Computed values

[r2SCAN+rVV10//rev-vdW-DF2] adlayer of TiCp on Al-terminated Al3Ti(110), cell cross-section 1.87 nm^2 (remark: not checked against measurements; at best metastable in rev-vdW-DF2; a forced packing, past saturation): adsorbate formation energy averaged over the layer, 4.8 nm⁻², with chemical potentials set by Ti(s), CH₄(g) and H₂(g) = 5.57 eV
[r2SCAN] amorphous In-Zn-O with In:Zn = 1:2, O atom (bonded to 2 In and 2 Zn; 3.72 Å from the defect) at interstitial H (charge -1; as H on metal; nearest metals Zn at 1.6 Å, In at 1.9 Å, Zn at 2.7 Å, Zn at 2.8 Å and Zn at 2.8 Å) (remark: not checked against measurements; a learned potential made the glass; the structure isn't a minimum in HSE06; usually not the lowest form at this charge; without the cell's charged background, about 0.2 eV higher per unit of positive charge; with the core hole its sign may differ): initial-state O 1s binding energy relative to the average for oxygen in the defect-free film = -0.04 eV, initial-state chemical shift of the O 1s XPS binding energy from the same atom's defect-free value = 0.23 eV
[transition-state theory on r2SCAN+rVV10] dried a-SiO₂ with strained, exposed Si sites and 1.4 free OH/nm², reaction PCl3 → PCl2* + Cl* (opening one of the surface's Si-O bonds), at a gas pressure of 10 Pa, in a 1.45 nm² simulation cell (remark: this method missed its lab check on sticking probabilities; one patch of a glass that a learned potential made; the slab has a lower form): Arrhenius activation energy Ea with the adsorbed state as initial state, T = 250 °C = 0.43 eV, log10 of the attempt frequency for reaction from the adsorbed state in s⁻¹ at 250 °C = 11.4, lg(k/s⁻¹) for the reaction starting from the adsorbed state, 250 °C = 7.3, log10(k_−1/s⁻¹) for the reverse step at 250 °C = -1.7, log10(forward TOF / s⁻¹) at 250 °C, without the back reaction = 0.2
[transition-state theory on rev-vdW-DF2//r2SCAN+rVV10] H-covered Si(001)-2×1 with rebonded SB steps, reaction SiH4(g) + H* → SiH3* + H2(g) (exchange with a surface group; the molecule's Si atom gives one of its own H atoms to the leaving group, and takes the surface's) at a surface Si atom that is rebonded to a step, 4.73 nm² cell (remark: not checked against measurements): log rate (base 10, s⁻¹ per free site) with the gas at 1 Torr as the initial state, at 400 °C = -9.8, log rate (base 10, s⁻¹ per free site) with the gas at 1 Torr as the initial state, at 600 °C = -6.3, log rate (base 10, s⁻¹ per free site) with the gas at 1 Torr as the initial state, at 800 °C = -4.1, log rate (base 10, s⁻¹ per free site) with the gas at 1 Torr as the initial state, at 1000 °C = -2.5
[scalar-relativistic r2SCAN] isolated system of one neutral scandium atom and one neutral hafnium atom, Φ = V/VC, with VC the bare-nucleus Coulomb repulsion, lowest electronic state found (remark: not checked against measurements; lacks spin-orbit coupling, which matters here): screening function φ(1.6 Å) = 0.000547, screening function φ(1.8 Å) = 0.000142, screening function φ(2 Å) = -5.66e-05, screening function φ(2.2 Å) = -0.000131
[r2SCAN] β-trisilicon tetranitride, O_N-C_Si, charge 0, Cs symmetry, atom: the defect's C, with 3 N as neighbours: largest eigenvalue of the on-site force-constant matrix (all other atoms held fixed) = 42.2 eV/Å², on-site IFC (intermediate axis, other atoms fixed) = 34.3 eV/Å², minimum principal value of the onsite force-constant tensor Φii (all other atoms clamped) = 6.70 eV/Å²
[r2SCAN-D4//ωB97X-D3(BJ)] gaseous BaH2, name: barium dihydride (remark: not checked against measurements): vertical IE = 7.04 eV, adiabatic ionization energy (rearranged cation) = 5.27 eV, E(neutral) − E(anion) with both at the neutral equilibrium geometry = 0.58 eV, adiabatic electron affinity (AEA) = 0.64 eV, first VDE of the corresponding monoanion = 0.68 eV
[harmonic transition-state theory on r2SCAN+rVV10//rev-vdW-DF2] the reaction SiHOC(CH3)(CHC(CH3)(O))* → SiOC(CH3)(CHC(CH3)(O))* + H* on Ni(111) (remark: the same calculation in rev-vdW-DF2 missed its lab check on barriers): log10(k1/s⁻¹), forward step, T = 200 °C = 7.8, log10(k1/s⁻¹), forward step, T = 300 °C = 8.7, log10(k1/s⁻¹), forward step, T = 400 °C = 9.4, log10 of the reverse rate constant in s⁻¹ at 300 °C, per site at unit coverages = 8.7
[CCSD(T)//ωB97X-D3(BJ)] the gas-phase dissociation HfCl3(NMe2) → HfCl3 + NMe2 (remark: not checked against measurements): 0 K bond dissociation energy = 4.28 eV
[LAK ΔSCF on r2SCAN geometries] monoclinic HfO2(010) between TiN(001) electrodes with 3.7 more O per nm², added Nb atom (bonded to 6 O at 1.80 to 2.21 Å; 2.9 Å into the monoclinic HfO2(010) from the electrode's outer plane) at Nb on Hf's site (2.9 Å into the monoclinic HfO2(010) from the electrode's outer plane) in a stack (remark: atoms' shifts narrowly missed their lab check; one small model of the interface; a final state screened by an electron from the metal, up to 1 eV under the poorly screened one; the oxide's binding energies are probably too high): Nb 3d binding energy relative to gas-phase NbF₅ (solid referenced to the Fermi level, gas to the vacuum level) = -11.23 eV
[HSE06 (partly with r2SCAN force constants) + T-matrix] zinc-blende carborundum, Mo_Si defect, net charge +2 e (remark: not checked against measurements; the defect's scattering is probably a little low; a weak resonance can come from the cell's size; from a small supercell, whose images affect the defect strongly): phonon-scattering resonance frequency f_res = 5.4 THz
[r2SCAN on r2SCAN+rVV10 geometries] clean Mo(110), C atom (bonded to 2 H, C and S) of intact adsorbed BuSH, 0.89 nm⁻² coverage (remark: at best metastable, as a reacted form is lower): Q_Bader of C (ground state) = -0.10 e, final-state partial charge on C from Bader analysis, including the charge of the core hole = -1.08 e, number of electrons gained by the adsorbate on core-hole formation from Bader analysis, which overestimates the charge transfer = 0.70
[optB88-vdW//rev-vdW-DF2] dissociation of adsorbed CH₃CHCHC into adsorbed CH₂CHCHC and H on the Co/Si-terminated CoSi(100) surface (remark: the same calculation in rev-vdW-DF2 missed its lab check): forward activation barrier from the adsorbed reactant = 1.09 eV
[r2SCAN+rVV10] amorphous Al₂O₃ surface bearing 7.2 OH groups per nm², reaction O-H* + Ru(tmm)(CO)3 → O-Ru(CO)3(tmm·H)* (Ru(tmm)(CO)3 = tricarbonyl(trimethylenemethane)ruthenium) at a full inhibitor layer of acetylacetone (enol) (bound by Hacac + OH* → C5H7O2* + H2O; 3.6 per nm²), less one molecule per cell,, simulation cell cross-section 1.11 nm² (remark: not checked against measurements; an unconfirmed saddle; one patch of a glass that a learned potential made; the slab has a lower form): transition-state energy relative to the separated reactants = 1.31 eV, ΔE‡ (from the adsorbed state) = 1.77 eV, ΔE‡ shift of the TS level by the inhibitor (inhibited − uninhibited, best site on each) = 0.84 eV
[scalar-relativistic LDA] isolated system of one neutral argon atom and one neutral potassium atom, pair energy minus the sum of the isolated-atom energies, lowest state found (remark: not checked against measurements): pair interaction energy at an interatomic distance of 2.8 Å = 0.097 eV, pair interaction energy at an interatomic distance of 3 Å = 0.024 eV, pair interaction energy at an interatomic distance of 3.25 Å = -0.012 eV, pair interaction energy at an interatomic distance of 3.5 Å = -0.025 eV
[r2SCAN+rVV10] Mo(NtBu)2(NMe2)2 adsorbed on hydroxylated monoclinic ZrO2(-111), with 4.5 bridging OH per nm², molecular adsorbate, areal density 0.56 nm⁻² (remark: not checked against measurements; a bond of the surface opens): E_ads (negative for stable adsorption) = -2.16 eV
[rev-vdW-DF2] reaction Ru(C6H6)(chd)* → Ru(cyclo[CCHCHCHCHCH])(chd)* + H* on Ru(10-11), chd: 1,3-cyclohexadiene (remark: this method missed its lab check): forward activation barrier from the adsorbed reactant = 0.55 eV, energy of the activated complex relative to the reactant in the gas phase = -1.41 eV
[PBE0-D3(BJ)//ωB97X-D3(BJ)] the gas-phase ion-pair formation e⁻ + IrCl3(OH) → IrCl2(OH)⁺ + Cl⁻ + e⁻ (remark: not checked against measurements): thermochemical threshold at 0 K = 8.01 eV
[r2SCAN-D4//PBE0-D3(BJ)] gas-phase reaction HfCl3(NSi2H6) → HfCl3 + NSi2H6, NSi2H6: disilylamido (remark: not checked against measurements): BDE at 298 K = 458.2 kJ mol⁻¹
[transition-state theory on r2SCAN+rVV10] clean (100)-oriented TiN surface, bis(ethylcyclopentadienyl)ruthenium adsorbed on a full inhibitor layer of 1,3-dimethylimidazol-2-ylidene (bound by IMe → C5H7N2* + ½ H2; 3.4 per nm²), simulation cell cross-section 1.78 nm² (remark: not checked against measurements; its electronic state is in doubt; with estimated vibrations): activation energy for molecular desorption from the Arrhenius equation at 250 °C = 0.71 eV, log10(A_des / s⁻¹) for molecular desorption at 250 °C = 18.2, log10[k_des,mol (s⁻¹)] at 150 °C = 9.7, log10[k_des,mol (s⁻¹)] at 250 °C = 11.4, log10[k_des,mol (s⁻¹)] at 350 °C = 12.4
[binary-encounter-Bethe (BEB) theory on Hartree-Fock orbitals with an ωB97M-V threshold] gaseous COBr2, name: carbonyl bromide (remark: not checked against measurements): rate coefficient for ionization by electron impact (Maxwell–Boltzmann distribution, k_BT_e = 2 eV) = 1.8e-16 m³/s, rate coefficient for ionization by electron impact (Maxwell–Boltzmann distribution, k_BT_e = 3 eV) = 1.7e-15 m³/s, rate coefficient for ionization by electron impact (Maxwell–Boltzmann distribution, k_BT_e = 5 eV) = 1.2e-14 m³/s, rate coefficient for ionization by electron impact (Maxwell–Boltzmann distribution, k_BT_e = 10 eV) = 6.8e-14 m³/s
[RPBE//rev-vdW-DF2] reaction Cu(acac)* + H* → Cu* + Hacac* on Cu(111), Hacac: acetylacetone (enol), acac: acetylacetonate (remark: this method puts whole depositions too far uphill): ΔrE for separately adsorbed species = 0.54 eV
[r2SCAN-D4//ωB97X-D3(BJ)] H⁻ formation from gaseous SnH₃I by electron-induced ion-pair dissociation, leaving SnH₂I⁺ (remark: not checked against measurements): thermochemical threshold at 0 K = 9.92 eV
[harmonic transition-state theory on optB88-vdW//rev-vdW-DF2] hydrogen transfer from adsorbed C₂H₂ to the Si-terminated TiSi(210) surface (b < c < a setting) to form adsorbed CHC (remark: the same calculation in rev-vdW-DF2 missed its lab check on barriers): log10(k1/s⁻¹), forward step, T = 200 °C = 0.2, log10(k1/s⁻¹), forward step, T = 300 °C = 2.5, log10(k1/s⁻¹), forward step, T = 400 °C = 4.1, log10 of the reverse rate constant in s⁻¹ at 300 °C, per site at unit coverages = 6.7, log10 of the reaction probability per incident gas molecule at 300 °C = 0.0